First-principles data

copper cadmium vanadium oxide CuCdVO4 in Cmcm, orthorhombic, (010) face, terminated by 2 O, with Cu beneath, from the bulk band edges; DFT-r2SCAN; electron affinity 4.41 eV
alpha-PbO2-type stannic oxide(023), SnO2-terminated, with SnO2 beneath, from the bulk band edges; DFT-HSE06; electron affinity 5.29 eV [experimental value: SnO2 (P42/mnm): electron affinity = 4.8 eV]
zinc nickel palladium fluoride ZnNiPdF6 in P-31c, trigonal, (10-12) face, terminated by 2 F, with 2 F and ZnNi beneath, from the bulk band edges; DFT-HSE06; electron affinity 4.71 eV
palladium silicide Pd4Si in Cmmm, orthorhombic, (110) face, Pd-terminated, with Pd and Si beneath; DFT-r2SCAN; work function 4.57 eV